Simulation summary

With ωB97X-D3(BJ), we obtain for the insertion reaction WO₂Cl₂ + GeH₂ → WO₂(GeH₂Cl)Cl in the gas phase a q_Hirshfeld(W) in the product of 0.68 e and a q_Hirshfeld(Ge) in the product of 0.25 e.